Calculated properties

compound  symmetry  system  theory  frequency of the lowest Γ-point optical mode (negative values denote imaginary frequencies) [cm-1]
Sn2STe  -  sheet, +1% biaxial strain in its plane  PET-OMat-S (machine-learned potential)  -105.0
germanium monosulfide  R3m  -  optB88-vdW  123.9
Ti4NbN5  C2/m  -  GFN1-xTB (tight binding)  119.2
SnPbS2  P4/mmm  -  r²SCAN  -125.9
TlPbI2Br  P4/mmm  -  MACE-MPA-0 (machine-learned potential)  -37.62
GaIn3P2Sb2  R3m  -  SevenNet-l3i5 (machine-learned potential)  27.13
Ti3Ta3Al2C4  P-3m1  -  PET-OMat-S (machine-learned potential)  53.45
Ga2AlSbAs2  P3m1  -  r²SCAN  51.86